First-principles data

crystal  symmetry  case  theory  result
monoclinic TlKO  C2/m  -  r2SCAN+rVV10  computed band gap 1.45 eV
monoclinic Bi3SbSe6  P2_1/m  -  r2SCAN+D4  formation energy -0.38 eV/atom
monoclinic ZrCu2Te3(20-1)  C2/m  slab: large  r2SCAN meta-GGA  adsorption energy of H by r2SCAN 0.91 eV; adsorption energy of CO by r2SCAN -0.79 eV; adsorption energy of H less that of CO by r2SCAN 1.70 eV
monoclinic ordered Ba0.25Sr0.75SnO3  Pm  -  HSE06 hybrid DFT  formation energy -2.26 eV/atom
tetragonal SnHf3O8  I-42m  -  r2SCAN meta-GGA  density 9.70 g/cm³; energy above competing phases 69 meV/atom; cohesive energy 7.02 eV/atom
Ti2AgSi2  C2/m  -  r2SCAN meta-GGA  formation energy -0.39 eV/atom
monoclinic Ga3Cu2Y(51-1)  C2/m  -  r2SCAN+rVV10  surface energy 1.47 J/m2
orthorhombic Zn3Sr2O5  Immm  -  HSE06 hybrid DFT  computed least direct gap 2.63 eV; computed band gap with spin-orbit coupling 2.00 eV; density 5.78 g/cm³; energy above competing phases 95 meV/atom